Simulation summary

Task: estimate the r²SCAN+rVV10 result for trigonal BiAl₃O₆ (P3̄, no. 147).
Answer: formation energy per atom -2.80 eV/atom

Q: What does r²SCAN+rVV10 give for Sc2ZrS4 (Cmmm)?
A: The formation energy per atom is -2.10 eV/atom.

Task: estimate the r²SCAN+rVV10 result for orthorhombic ZrAu₂AsP (Pmmn, no. 59).
Answer: formation energy per atom -0.59 eV/atom

Task: estimate the r²SCAN+rVV10 result for BiScO2 (P-1) (no spin).
Answer: D_calc 6.19 g/cc, cohesive energy 5.68 eV/atom and density of states at the Fermi energy 0.031 per eV per atom

Task: estimate the r²SCAN+U result for triclinic Cu₃ZnFe₈O₁₆ (P1, no. 1).
Answer: compression modulus 185 GPa

Q: What does DFT (r2SCAN) give for orthorhombic Ta₃BC₂ (Cmcm, no. 63)?
A: The atomic volume is 11.2 Å^3/atom.

Q: What does r²SCAN+rVV10 give for AgNbSiS4 (Amm2)?
A: The net magnetic moment μ is 0.00 Bohr magnetons per atom.

Task: estimate the r²SCAN+rVV10 result for monoclinic Sn₂O₄Se (Cm, no. 8).
Answer: formation energy per atom -1.61 eV/atom

Task: estimate the DFT (r2SCAN) result for cubic Ta₁₅CrC₁₆ (Im3̄m, no. 229).
Answer: compression modulus 332 GPa

Task: estimate the DFT (r2SCAN) result for orthorhombic NaSiON (Pna2₁, no. 33).
Answer: calculated smallest direct band-gap energy Eg,dir 4.08 eV

Q: What does a photovoltaic cell's simulation (drift-diffusion, with HSE06's gap and AMSET on r²SCAN's bands) give for cubic ZnTe (zinc telluride) (F4̄3m, no. 216)?
A: The ηPV (520 nm laser illumination) is 61.4 %, the fill factor under 520 nm laser illumination is 87 %, the short-circuit current density Jsc normalized to laser irradiance at 520 nm is 411 mA/W and the open-circuit voltage (VOC) at a laser wavelength of 520 nm is 1.72 V.

Q: What does diffusion Monte Carlo on cohesion (with LDA's fixed nodes, against r²SCAN) give for monoclinic CaScAlSiO₆ (P2₁/c, no. 14)?
A: The cohesive energy correction ΔE_coh from diffusion quantum Monte Carlo is -0.03 eV/atom.

Task: estimate the DFT (r2SCAN) result for orthorhombic Zr₂Cr₃Si₅ (Ibam, no. 72).
Answer: atomic volume 14.6 Å^3/atom

Task: estimate the DFT (r2SCAN) result for the (1 0 0) facet of cubic GeSe (germanium selenide) (P2₁3, no. 198).
Answer: γ_surf 0.06 J/m^2

Task: estimate the r²SCAN+U result for monoclinic BaFe(AsO₄)₂ (C2/m, no. 12).
Answer: energy lowering from the trial's own spin structure to the most stable one found, whether collinear or non-collinear 0.0 meV per magnetic atom, non-collinear energy gain ΔE at fixed cell and atomic positions 0.0 meV per magnetic atom, noncollinear stabilization energy relative to the most stable collinear configuration 0.0 meV per magnetic atom, noncoplanar stabilization energy relative to the most stable coplanar or collinear spin configuration 0.0 meV per magnetic atom, ΔE = E(FM) − E(lowest order, noncollinear included) 11 meV per magnetic atom and μ₀M (noncollinearity allowed) 0.00 T

Q: What does DFT (r2SCAN) give for orthorhombic HfMnZn₂ (Pmm2, no. 25)?
A: The atomic volume is 15.7 Å^3/atom.

Q: What does DFT (r2SCAN) give for ZnSiO3 (Cm)?
A: The calculated bandgap energy is 3.91 eV.

Task: estimate the r²SCAN+rVV10 result for trigonal Sr₃As₄O₁₂Cl₂ (P3̄, no. 147).
Answer: shear modulus of elasticity 27 GPa and Young's modulus E 69 GPa

Task: estimate the DFT (r2SCAN) result for YAl4N5 (Cmc21).
Answer: calculated bandgap energy 2.32 eV

Q: What does r²SCAN+U+rVV10 give for trigonal TiN₂O₆ (P3̄1c, no. 163)?
A: The D_calc is 2.84 g/cc and the formation energy ΔEcp relative to the most competing phases is 298 meV/atom.

Task: estimate the DFT (r2SCAN) result for monoclinic LaAl₄Si₃ (C2/m, no. 12).
Answer: D_calc 3.32 g/cc, formation energy ΔEcp relative to the most competing phases 88 meV/atom, cohesive energy 4.24 eV/atom and density of states at the Fermi energy 0.31 per eV per atom

Q: What does DFT (r2SCAN) give for the (1 0 0) facet of monoclinic Th₄ScCoPd₁₄ (C2/m, no. 12)?
A: The γ_surf is 1.48 J/m^2.

Task: estimate the DFT (r2SCAN) result for orthorhombic Y₂Pt₃Si (Pmc2₁, no. 26).
Answer: net magnetic moment μ 0.00 Bohr magnetons per atom

Task: estimate the r²SCAN+rVV10 result for PdZrF8 (Pmn21).
Answer: D_calc 4.80 g/cc, formation energy ΔEcp relative to the most competing phases 40 meV/atom and cohesive energy 4.45 eV/atom

Task: estimate the DFT (r2SCAN) result for hexagonal GdHfB₄ (P6/mmm, no. 191).
Answer: atomic volume 11.1 Å^3/atom

Q: What does DFT (r2SCAN) give for trigonal V₃Mn₂Fe (P3̄m1, no. 164)?
A: The formation energy per atom is -0.18 eV/atom.

Task: estimate the DFT (r2SCAN) result for monoclinic Cr₄Ge₃ (C2/m, no. 12).
Answer: atomic volume 15.9 Å^3/atom

Q: What does hybrid DFT (HSE06) give for rhombohedral BiNiO₃ (bismuth nickelate) (R3, no. 146)?
A: The formation energy per atom is -1.02 eV/atom.

Task: estimate the DFT (r2SCAN) result for antiperovskite Co₃CuN.
Answer: net magnetic moment μ 0.98 Bohr magnetons per atom

Task: estimate the r²SCAN+U result for rhombohedral CoGa₂O₅ (R3̄m, no. 166).
Answer: atomic volume 10.9 Å^3/atom

Task: estimate the DFT (r2SCAN) result for cubic ordered V₃Sb₀.₅P₀.₅ (F4₁32, no. 210).
Answer: shear modulus of elasticity 112 GPa and Young's modulus E 283 GPa

Q: What does DFT (r2SCAN) give for orthorhombic CaNb₄Pd₂ (Cmmm, no. 65)?
A: The formation energy per atom is -0.25 eV/atom.